DFT results

Q: What does r2SCAN+rVV10 give for MoO2Cl2 adsorbed on a full inhibitor layer of acetylacetone (enol) (bound by Hacac + OH* → C5H7O2* + H2O; 2.0 per nm²), less one molecule per cell, on amorphous TiO<sub>2</sub> film surface with an areal OH density of 4.1/nm² (supercell area of 1.46 nm²) (remark: not checked against measurements; a better pose may have been missed; one patch of a glass that a learned potential made)?
A: The molecular adsorption energy, E(surface + molecule) − E(surface) − E(molecule) is -1.12 eV.